| Formula | System | Method | Remark | Result |
|---|---|---|---|---|
| Si | Cl–As complex (Cl_i–As_Si), ground-state configuration in each charge state | HSE06 | it may have changed its form | ΔEf at -2% biaxial strain in the (001) plane, lowest-energy defect orientation, q = 0 282 meV |
| zinc-blende Si0.5Ge0.5 | Si-site Pd, ordered alloy, ground-state structure in each charge state | HSE06 | a charge isn't stable at this strain; not checked against measurements | formation energy shift for q = +1 at EF = EV under -2% in-plane biaxial strain on (001), energetically preferred orientation -71 meV |